Relaxed structures from a DFT study of an ordered monolayer of the amine C10H6F17N (R-NH2 → RNH2*, R = 1H,1H,2H,2H-perfluorodecyl) on bare Re(0001)

They can include metastable forms, forms that only their symmetry keeps from distorting, and reference structures, such as a clean host or a free molecule. Many lattices were held, and may come from another functional. Learned potentials proposed many of the starting structures, and made any amorphous part.

A slab (10 C, 17 F, 6 H, 1 N and 16 Re atoms), relaxed in rev-vdW-DF2 with the first 8 atoms held:
50
Lattice="-2.7515 -4.7658 0 4.1273 -2.3829 0 0 0 42" pbc="T T F"
Re 1.376 -5.56 1
Re 0 -3.177 1
Re 2.751 -3.177 1
Re 1.376 -0.794 1
Re -1.376 -3.971 3.226
Re 1.376 -3.971 3.226
Re 0 -1.589 3.226
Re 2.752 -1.589 3.226
Re 1.359 -5.552 5.518
Re -0.022 -3.151 5.539
Re 2.746 -3.176 5.538
Re 1.344 -0.79 5.536
Re -0.015 -6.332 7.618
Re -1.387 -3.965 7.625
Re 1.348 -3.982 7.619
Re -0.017 -1.577 7.737
N -0.04 -1.64 10.047
H -0.953 -2.068 10.248
H 0.815 -6.784 10.309
H 0.683 -2.323 10.307
H -1.6 -4.773 10.553
C 0.131 -0.366 10.767
C -0.115 -0.467 12.277
F 0.464 -5.371 12.356
H 3 -3.233 12.487
F -1.496 -3.324 12.677
H 0.605 -1.147 12.762
C 1.381 -6.251 12.919
C 1.13 -6.273 14.46
F 2.565 -1.851 14.635
F 0.67 -3.953 14.653
F -2.217 -4.874 14.998
F 2.735 -4.644 15.089
C 1.412 -4.943 15.234
C 1.087 -4.996 16.773
F -0.236 -5.287 16.922
F 0.657 -2.664 17.003
F 1.829 -5.996 17.327
F 2.719 -3.382 17.403
C 1.397 -3.669 17.555
C 1.072 -3.729 19.094
F -0.252 -4.017 19.239
F 0.551 -1.422 19.397
F 1.81 -4.72 19.673
F 2.664 -2.038 19.686
C 1.364 -2.405 19.875
C 1.142 -2.496 21.424
F -0.076 -2.998 21.718
F 1.236 -1.247 21.936
F 2.086 -3.27 21.999

A slab (10 C, 17 F, 6 H, 1 N and 16 Re atoms), relaxed in rev-vdW-DF2 with the first 8 atoms held:
50
Lattice="2.7515 4.7658 0 -5.503 0 0 0 0 42" pbc="T T F"
Re -2.751 1.589 1
Re 0 1.589 1
Re -1.376 3.971 1
Re 1.376 3.971 1
Re -4.127 0.794 3.226
Re -1.376 0.794 3.226
Re -2.751 3.177 3.226
Re 0 3.177 3.226
Re -2.752 1.603 5.538
Re -0.001 1.585 5.523
Re -1.391 3.96 5.54
Re 1.389 3.962 5.538
Re -4.124 0.79 7.612
Re -1.374 0.794 7.618
Re 0.008 3.178 7.619
Re -2.752 3.171 7.742
N -2.651 3.175 10.043
H -1.662 3.398 10.22
H -2.488 1.117 10.309
H 2.296 3.985 10.345
H -4.115 1.773 10.553
C -3.046 1.952 10.765
C -2.77 2.028 12.27
F 0.145 4.408 12.352
H -1.694 2.186 12.457
H -3.317 2.862 12.739
F -4.555 0.565 12.881
C -3.185 0.751 12.969
C -2.763 0.737 14.471
F -1.394 0.727 14.489
F -0.174 3.151 14.744
F -3.201 1.911 15.022
C -0.521 4.322 15.36
F -1.877 4.395 15.435
F 1.406 4.11 16.736
C 0.062 4.327 16.818
F -0.378 2.026 17.23
F -2.935 0.792 17.357
C -0.509 3.257 17.803
F -1.833 3.505 18.003
F 1.077 2.156 19.233
C 0.254 3.24 19.208
F 1.024 4.36 19.337
F -1.521 2.096 20.31
C -0.695 3.176 20.445
F -1.442 4.317 20.485
C 0.021 3.048 21.83
F 0.707 1.889 21.92
F 0.872 4.079 22.03
F -0.924 3.068 22.795

A slab (10 C, 17 F, 6 H, 1 N and 16 Re atoms), relaxed in rev-vdW-DF2 with the first 8 atoms held:
50
Lattice="-2.7515 -4.7658 0 4.1273 -2.3829 0 0 0 42" pbc="T T F"
Re 1.376 -5.56 1
Re 0 -3.177 1
Re 2.751 -3.177 1
Re 1.376 -0.794 1
Re -1.376 -3.971 3.226
Re 1.376 -3.971 3.226
Re 0 -1.589 3.226
Re 2.752 -1.589 3.226
Re 1.355 -5.534 5.54
Re -0.006 -3.175 5.539
Re 2.72 -3.172 5.537
Re 1.36 -0.786 5.519
Re -1.404 -3.983 7.62
Re -0.014 -1.568 7.619
Re 2.739 -1.583 7.627
Re 1.359 -3.96 7.735
N 1.325 -4.042 10.039
H 0.402 -4.456 10.224
H 2.031 -4.744 10.296
H 0.813 -2.043 10.364
H 2.528 -2.424 10.571
C 1.509 -2.788 10.79
C 1.288 -2.943 12.299
H 0.279 -3.335 12.512
F 0.489 -0.709 12.493
H 2.015 -3.643 12.743
F -0.087 -5.813 12.757
C 1.42 -1.608 12.998
C 1.206 -1.705 14.543
F -0.098 -2.08 14.737
F -2.025 -4.169 14.843
F 2.018 -2.702 15.007
F 0.053 -4.851 15.235
C -1.267 -5.173 15.373
C -1.569 -5.303 16.912
F -0.144 -0.802 17.082
F 2.26 -5.344 17.203
F 1.908 -1.585 17.389
F 0.123 -3.808 17.691
C -1.221 -4.026 17.757
F 1.12 -6.383 19.331
C -1.651 -4.123 19.271
F 2.778 -4.184 19.669
F -1.299 -5.341 19.774
F 0.327 -3.152 20.211
C -1.029 -3.022 20.188
C -1.505 -3.053 21.681
F 1.283 -5.325 21.782
F -1.122 -4.195 22.287
F -0.933 -2.005 22.32

A slab (10 C, 17 F, 6 H, 1 N and 20 Re atoms), relaxed in rev-vdW-DF2 with the first 10 atoms held:
54
Lattice="-5.503 -4.7658 0 4.1273 -2.3829 0 0 0 42" pbc="T T F"
Re -1.376 -5.56 1
Re -2.752 -3.177 1
Re 0 -3.177 1
Re 2.751 -3.177 1
Re 1.376 -0.794 1
Re -4.127 -3.971 3.226
Re -1.376 -3.971 3.226
Re 1.376 -3.971 3.226
Re 0 -1.589 3.226
Re 2.752 -1.589 3.226
Re -2.776 -3.189 5.514
Re -0.025 -3.19 5.514
Re 1.367 -0.817 5.547
Re -1.411 -5.582 5.551
Re 2.729 -3.174 5.551
Re -4.148 -3.98 7.625
Re -1.383 -3.961 7.62
Re 1.343 -4.009 7.625
Re -0.025 -1.605 7.622
Re 2.737 -1.596 7.774
H -1.115 -4.569 10.111
N 2.611 -1.674 10.106
H 1.757 -2.234 10.215
H -3.652 -4.514 10.41
H 3.381 -2.276 10.428
C -2.991 -5.216 10.951
C -1.606 -4.597 11.113
F -2.564 -2.4 11.054
F -0.356 -2.594 11.208
C -1.558 -3.166 11.61
H -0.962 -5.214 11.763
H -3.44 -5.456 11.93
F 1.84 -3.068 13.073
C -1.645 -2.968 13.162
F -0.12 -1.107 13.244
F -2.909 -3.329 13.561
C -1.364 -1.502 13.662
F -0.759 -3.821 13.756
F -3.009 -6.072 14.878
C -1.409 -1.28 15.218
F -5.124 -4.464 15.387
C 3.173 -2.212 15.644
F 1.45 -3.891 15.658
F -0.572 -2.174 15.812
F -2.489 -4.274 16.781
C 2.935 -1.862 17.158
F -0.613 -5.252 17.44
F 1.594 -1.831 17.391
C -1.968 -5.242 17.59
F 3.488 -2.838 17.933
C -2.254 -4.824 19.072
F -3.576 -4.783 19.329
F -1.736 -3.588 19.262
F -1.67 -5.679 19.936

A slab (10 C, 17 F, 6 H, 1 N and 20 Re atoms), relaxed in rev-vdW-DF2 with the first 10 atoms held:
54
Lattice="-5.503 -4.7658 0 4.1273 -2.3829 0 0 0 42" pbc="T T F"
Re -1.376 -5.56 1
Re -2.752 -3.177 1
Re 0 -3.177 1
Re 2.751 -3.177 1
Re 1.376 -0.794 1
Re -4.127 -3.971 3.226
Re -1.376 -3.971 3.226
Re 1.376 -3.971 3.226
Re 0 -1.589 3.226
Re 2.752 -1.589 3.226
Re -1.403 -5.574 5.519
Re -2.777 -3.175 5.547
Re -0.011 -3.2 5.542
Re 2.716 -3.197 5.548
Re 1.351 -0.806 5.519
Re -2.758 -6.342 7.631
Re -4.161 -4.009 7.633
Re -1.407 -3.988 7.622
Re -0.026 -1.594 7.624
Re 1.356 -3.977 7.754
N 1.217 -4.033 10.054
H 0.462 -4.723 10.16
H 0.299 -2.145 10.206
H -2.064 -2.106 10.416
H 2.764 -1.761 10.457
C 0.894 -2.822 10.854
C 2.159 -2.107 11.32
F -4.253 -4.661 11.416
H 0.287 -3.104 11.726
H 2.78 -2.79 11.924
F -1.599 -4.607 12.011
C -3.698 -5.676 12.179
C -2.486 -5.076 12.954
F 0.853 -1.266 13.119
F -3.161 -2.829 13.218
F -1.902 -6.093 13.649
C -2.782 -3.914 13.964
F -0.48 -3.305 14.104
F -3.791 -4.287 14.796
C -1.58 -3.502 14.884
F 2.291 -3.531 14.851
F -1.359 -4.533 15.741
C -1.798 -2.196 15.726
F 0.517 -1.86 16.159
F 1.14 -4.677 16.383
F 3.199 -1.931 16.714
C -0.686 -1.916 16.802
C 3.259 -2.966 17.597
F -0.685 -2.936 17.706
F -4.054 -4.828 18.004
F 2.093 -3.037 18.305
C 0.259 -0.224 18.623
F -1.453 -6.201 19.211
F 0.374 -1.169 19.577

A slab (10 C, 17 F, 6 H, 1 N and 20 Re atoms), relaxed in rev-vdW-DF2 with the first 10 atoms held:
54
Lattice="-5.503 -4.7658 0 4.1273 -2.3829 0 0 0 42" pbc="T T F"
Re -1.376 -5.56 1
Re -2.752 -3.177 1
Re 0 -3.177 1
Re 2.751 -3.177 1
Re 1.376 -0.794 1
Re -4.127 -3.971 3.226
Re -1.376 -3.971 3.226
Re 1.376 -3.971 3.226
Re 0 -1.589 3.226
Re 2.752 -1.589 3.226
Re -2.775 -3.188 5.516
Re -0.025 -3.191 5.519
Re 2.731 -3.176 5.541
Re 1.368 -0.813 5.539
Re -1.412 -5.578 5.552
Re -4.145 -3.963 7.622
Re -1.375 -3.953 7.632
Re 1.348 -4.005 7.63
Re -0.017 -1.592 7.621
Re 2.731 -1.602 7.752
N -2.782 -6.213 10.052
H -2.56 -5.214 10.163
H 0.628 -1.604 10.197
H -1.965 -6.721 10.411
H 1.531 -3.925 10.448
C 1.511 -1.776 10.848
C 1.528 -3.229 11.31
F -0.843 -3.533 11.405
H 1.445 -1.111 11.72
H 2.428 -3.427 11.915
F -3.691 -3.487 11.969
C 0.313 -3.521 12.167
C 0.397 -4.878 12.924
F 0.151 -2.527 13.116
F -1.882 -5.434 13.169
F -2.559 -2.503 13.621
C -0.761 -5.212 13.924
F -4.251 -5.119 14.069
F -0.957 -4.153 14.754
C -4.641 -4.07 14.847
F 2.828 -2.651 14.802
C -1.756 -6.92 15.682
F -3.644 -3.741 15.709
F 0.485 -1.941 16.127
F -2.274 -5.84 16.331
F 1.884 -4.221 16.679
C -0.07 -0.869 16.764
C -1.316 -1.374 17.561
F -4.689 -5.121 17.667
F -0.608 -3.639 17.973
F 2.293 -2.71 18.268
C -1.063 -2.526 18.589
F -2.245 -2.819 19.18
F -0.185 -2.148 19.541

A slab (10 C, 17 F, 6 H, 1 N and 24 Re atoms), relaxed in rev-vdW-DF2 with the first 12 atoms held:
58
Lattice="-6.8788 2.3829 0 -2.7515 -4.7658 0 0 0 42" pbc="T T F"
Re -5.503 -3.177 1
Re -2.752 -3.177 1
Re -6.879 -0.794 1
Re -4.127 -0.794 1
Re -1.376 -0.794 1
Re -5.503 1.589 1
Re -4.127 -3.971 3.226
Re -8.255 -1.589 3.226
Re -5.503 -1.589 3.226
Re -2.752 -1.589 3.226
Re -6.879 0.794 3.226
Re -4.127 0.794 3.226
Re -5.495 -3.178 5.544
Re -2.727 -3.172 5.517
Re -6.858 -0.787 5.527
Re -4.1 -0.773 5.543
Re -1.349 -0.791 5.529
Re -5.47 1.59 5.552
Re -4.091 -3.968 7.631
Re -8.241 -1.574 7.632
Re -5.482 -1.587 7.618
Re -2.739 -1.6 7.634
Re -6.88 0.798 7.628
Re -4.11 0.809 7.756
H -3.196 0.078 10.149
N -4.004 0.709 10.064
H -8.407 -1.961 10.301
H -5.812 -2.22 10.39
H -4.819 0.18 10.395
C -6.522 -2.872 10.932
F -6.834 0.012 10.891
C -7.82 -2.117 11.232
F -2.941 -2.547 11.512
C -7.513 -0.763 11.822
H -6.046 -3.186 11.877
H -8.459 -2.678 11.933
F -1.523 -0.941 12.12
C -1.849 -2.263 12.294
F -6.65 -0.875 12.904
F -3.827 -0.666 13.315
C -2.258 -2.438 13.794
F -4.631 -2.638 13.942
F -2.373 -3.774 14.065
C -3.633 -1.733 14.152
F -1.272 -1.918 14.576
F -5.341 0.479 15.223
C -3.705 -1.199 15.627
F -2.77 -0.213 15.765
F -6.067 -1.527 15.864
C -5.092 -0.589 16.041
F -3.404 -2.238 16.461
F -6.606 1.815 17.205
C -5.169 -0.094 17.528
F -7.574 -0.11 17.656
F -4.137 0.76 17.787
C -6.491 0.661 17.9
F -5.07 -1.175 18.353
F -6.454 0.954 19.218

A slab (10 C, 17 F, 6 H, 1 N and 24 Re atoms), relaxed in rev-vdW-DF2 with the first 12 atoms held:
58
Lattice="-4.1273 -7.1486 0 4.1273 -2.3829 0 0 0 42" pbc="T T F"
Re 0 -7.943 1
Re -1.376 -5.56 1
Re 1.376 -5.56 1
Re 0 -3.177 1
Re 2.751 -3.177 1
Re 1.376 -0.794 1
Re -2.751 -6.354 3.226
Re 0 -6.354 3.226
Re -1.376 -3.971 3.226
Re 1.376 -3.972 3.226
Re 0 -1.589 3.226
Re 2.752 -1.589 3.226
Re 1.342 -5.556 5.547
Re -0.02 -3.166 5.521
Re 2.727 -3.161 5.515
Re 1.354 -0.781 5.525
Re -0.024 -7.915 5.554
Re -1.384 -5.558 5.551
Re -2.782 -6.357 7.625
Re -1.39 -3.957 7.62
Re 1.364 -3.952 7.622
Re -0.022 -1.577 7.625
Re 2.726 -1.594 7.632
Re -0.014 -6.339 7.771
H 1.681 -4.638 10.049
N -0.155 -6.414 10.117
H -1.047 -6.92 10.209
H -0.86 -4.472 10.428
H 0.568 -7.062 10.455
F 2.417 -2.561 10.866
C -0.194 -5.18 10.953
F 0.197 -2.416 11.037
C 1.209 -4.59 11.06
C 1.301 -3.125 11.466
H 1.848 -5.186 11.732
H -0.614 -5.395 11.952
F -2.826 -7.644 12.459
F -0.826 -8.448 12.967
C 1.469 -2.825 12.99
C 1.971 -1.358 13.281
F 2.387 -3.692 13.513
F 0.274 -3.056 13.619
F -2.158 -5.712 14.133
C -2.322 -8.004 14.762
F -0.295 -6.713 14.784
C -1.633 -6.609 15.025
F 0.477 -0.738 15.032
F 2.342 -1.782 15.607
F -1.78 -3.731 15.822
F 0.15 -4.647 16.406
C -1.811 -6.034 16.478
C -1.185 -4.607 16.681
F -3.14 -5.962 16.768
F -1.22 -6.89 17.361
C -1.338 -4.017 18.124
F -0.809 -2.771 18.127
F 1.491 -6.32 18.482
F -0.683 -4.767 19.034

A slab (10 C, 17 F, 6 H, 1 N and 24 Re atoms), relaxed in rev-vdW-DF2 with the first 12 atoms held:
58
Lattice="-6.8788 2.3829 0 -2.7515 -4.7658 0 0 0 42" pbc="T T F"
Re -5.503 -3.177 1
Re -2.752 -3.177 1
Re -6.879 -0.794 1
Re -4.127 -0.794 1
Re -1.376 -0.794 1
Re -5.503 1.589 1
Re -4.127 -3.971 3.226
Re -8.255 -1.589 3.226
Re -5.503 -1.589 3.226
Re -2.752 -1.589 3.226
Re -6.879 0.794 3.226
Re -4.127 0.794 3.226
Re -5.479 -3.172 5.516
Re -2.731 -3.169 5.529
Re -6.853 -0.775 5.54
Re -4.1 -0.792 5.529
Re -5.495 1.588 5.541
Re -1.338 -0.792 5.554
Re -4.117 -3.948 7.635
Re -8.246 -1.584 7.621
Re -5.493 -1.591 7.634
Re -2.753 -1.578 7.628
Re -4.093 0.807 7.624
Re -6.859 0.792 7.751
N -7.007 0.876 10.046
H -0.689 -0.654 10.17
H -5.015 -0.988 10.321
H -7.617 0.102 10.343
H -5.045 1.551 10.379
C -5.806 0.959 10.92
C -5.265 -0.431 11.248
F -2.956 0.176 11.322
F -3.111 -2.481 11.665
H -6.012 -1.014 11.813
H -6.061 1.482 11.854
C -4.004 -0.32 12.08
C -3.535 -1.679 12.698
F -4.188 0.577 13.118
F -1.306 -0.966 13.189
F -4.612 -2.28 13.291
F -8.333 -1.344 13.328
C -2.393 -1.575 13.769
C -1.903 -2.944 14.361
F -6.462 -0.165 14.697
F -2.836 -0.804 14.797
F -2.953 -3.571 14.963
F -7.455 -2.819 15.438
C -7.603 -0.432 15.401
F -5.015 -1.844 16.127
C -7.395 -1.732 16.262
F -7.84 0.604 16.253
C -6.034 -1.776 17.03
F -8.408 -1.808 17.173
F -3.202 0.609 17.326
F -5.906 -0.632 17.765
C -5.849 -2.989 18
F -4.61 -2.911 18.538
F -6.756 -2.971 18.997
